First-principles data

DFT-r2SCAN gives TaNa₂CsSe₃O [Cm, No. 8] a ΔH_f of -1.58 eV per atom.